Calculated properties

We ran PBEsol on chalcopyrite SnCdAs2 and found that its elastic stiffness constant C44 is 32.25 GPa, its ν_H is 0.310, its longitudinal wave velocity of the polycrystalline aggregate is 3.938 km/s, its transverse elastic wave velocity in the polycrystal is 2.067 km/s and its Debye temperature derived from elastic moduli is 227.0 K. Experiment gives it a transverse speed of sound of 2.06 km/s and a Debye temperature of 234.4 K (T to 0 K).